| formula | symmetry | system | method | result |
|---|---|---|---|---|
| hexagonal Hf4MgC2As | P-6m2 | +1.6% uniaxial strain along [0001] | DFT-r2SCAN | average DOS within approximately ±0.2 eV of the Fermi level 0.511 states/eV per atom; E(ε) − E(0) 2.584 meV/atom; σ (uniaxial, tension positive) 2.991 GPa |
| tetragonal Ti4NbMoNi2 | P4/mmm | - | DFT-HSE06 | average DOS within approximately ±0.2 eV of the Fermi level 0.684 states/eV per atom; VRH shear modulus G 52.63 GPa; VRH-averaged elastic modulus E 142.5 GPa; C11 250.8 GPa; C12 136.1 GPa; C13 106.7 GPa |
| MgLa3O | Pm-3m | - | r2SCAN+rVV10 | average DOS within approximately ±0.2 eV of the Fermi level 0.723 states/eV per atom |
| hexagonal Sc2S | P63mc | at 3 GPa | DFT-r2SCAN | average DOS within approximately ±0.2 eV of the Fermi level 0.856 states/eV per atom |